First-principles data

Compound & Symmetry & Case & Functional & Remark & Specific surface energy [J m-2] \\
\hline
HfZrAu6(102) slab & Pmm2 & - & r²SCAN & - & 1.39 \\
SrAcGaTiO6(211) slab & P4/nmm & - & r²SCAN & - & 1.29 \\
Sc4Ir7Ge6(111) slab & Im-3m & - & r²SCAN & - & 1.84 \\
NaCuSiS3(11-1) slab & Cc & - & r²SCAN & - & 0.38 \\
Mg3HgTe4 & I-42m & (110) surface & r2SCAN+rVV10 & - & 0.41 \\
Co4PtGa5(110) slab & P4/m & - & r²SCAN & - & 1.70 \\
MnGa2SnN4(111) slab & I-42m & - & r²SCAN & may be polar & 1.57 \\
TbFe6Sn4(01-12) slab & R-3m & - & r²SCAN & - & 0.86 \\
V2BeSi3(011) slab & C2221 & - & r²SCAN & - & 2.39 \\
Cs3RbTe3S3 & P1 & (010) surface & r2SCAN+rVV10 & - & 0.27 \\
CaMnAlF7(011) slab & P2/m & - & GGA-PBEsol & may be polar & 0.59 \\
Sn2As3P(010) slab & Cm & - & r²SCAN & perhaps lowered by a distortion & 0.53 \\